Calculated properties

ZrTiCu, (110) film, about 9 Å thick, with Li for the outermost Cu | HISS (remark: doubtful) | work function Φ: 3.1 eV
AlGe4Hf2 [P-4m2], Nb_Hf, substituted fraction x = 1/8 | rev-vdW-DF2 | D(E) averaged from about 0.4 eV below to about 0.4 eV above E_F: 0.267 states/eV per atom
O5RuW [Amm2], P_O (next to 2 Ru and 1 W), substituted fraction x = 1/20 | AM05 (remark: doubtful: it includes the strain energy of another functional's geometry) | substitution energy E_sub: 4.0 eV
AsLa8S3Te4 [R-3m], V_La^{0} (next to 1 As, 2 S and 3 Te), 32-atom supercell | DFT-r2SCAN | D(E) averaged from about 0.4 eV below to about 0.4 eV above E_F: 0.447 states/eV per atom
CuHfScSe4 [Imma], Ag_Cu, substituted fraction x = 1/4 | SCAN0 | calculated maximum gap around the Fermi energy: 1.600 eV | calculated E_gap (HOMO-LUMO): 1.600 eV
Ga4InSb5 [I-4], Pb_Ga, substituted fraction x = 1/12 | DFT-PBEsol | substitution energy E_sub: 1.1 eV
AgF6FeK (100) surface [C2], film thickness 5.9 Å | HSE12 | largest single-site spin moment (m_max): 4.325 μ_B
Cl6Fr2InSc [Fm-3m], V_Cl^{0}, 30-atom supercell | SCAN+rVV10 | total magnetization of the cell: 1.003 μ_B | largest single-site spin moment (m_max): 0.233 μ_B
La2Mg5Y [I4/mmm] | DFT-r2SCAN | cell volume per atom: 28 Å^3/atom
Hf2SSe3, sheet | DFT-r2SCAN | electron affinity χ: 4.9 eV
FeHZr [Pmma] | DFT-PBEsol | calculated electronic band gap: 0.0 eV
Fe3Pd2Pt (110) surface [Pmmm], film thickness 4.3 Å | DFT-HSE06 (remark: doubtful) | spin polarization near the Fermi level: -21.64 %
TiW7 [Im-3m] | DFT-r2SCAN | unit-cell edge length a: 6.325 Å
Hf2ZrC2N [P-3m1], (11-20) surface, 4.9 Å film | DFT-r2SCAN | D(E) averaged from about 0.2 eV below to about 0.2 eV above E_F: 0.411 states/eV per atom
CaWO4 [I41/amd], (100) surface, 11.0 Å film | DFT (LDA) (remark: doubtful: it includes the strain energy of another functional's geometry) | surface energy σ: 0.5 J/m^2
F10Ga2GePb [C2] | DFT-PBEsol | enthalpy of formation: -2.4 eV per atom
Ge2Mn3Sn [P6/mmm], Pb_Sn, substituted fraction x = 1/6 | AM05 | D(E) averaged from about 0.4 eV below to about 0.4 eV above E_F: 0.606 states/eV per atom | spin polarization near the Fermi level: -15.81 % | total magnetization of the cell: 35.08 μ_B | largest single-site spin moment (m_max): 2.135 μ_B
MnO8Pt3, freestanding sheet | DFT-r2SCAN | unit-cell edge length a: 6.105 Å | geometric thickness (center to center of the outermost atoms): 1.942 Å
AlAsCdSe (11-20) surface [R3m], film thickness 8.2 Å | TASK | electron affinity χ: 3.0 eV
CdZnGeO4 [Cm], neutral Ge vacancy (6-fold site), 28-atom cell | PBE0 (remark: doubtful) | calculated maximum gap around the Fermi energy: 1.916 eV
V2TiO5 [Cmcm], (001) surface, 4.9 Å film | DFT-PBEsol | work function Φ: 3.6 eV
F7FrTl2 [Cmmm] | DFT-HSE06 | calculated maximum gap around the Fermi energy: 3.749 eV | calculated E_gap (HOMO-LUMO): 3.749 eV
AsAuS4 [P-1] | r2SCAN+D3(BJ) | calculated maximum gap around the Fermi energy: 1.195 eV | calculated E_gap (HOMO-LUMO): 1.195 eV
F6FeY [C2/m] | DFT (LDA) | net magnetization: 0.6 μB per atom